When ordered Cs$_{0.5}$K$_{0.5}$GeI$_{3}$ (R3m) is calculated with LDA (remark: doubtful: the cell and its end members may not have kept one structure), the energy relative to the composition-weighted average of CsGeI$_{3}$ and KGeI$_{3}$ in their R3m forms is 0.844 meV per atom.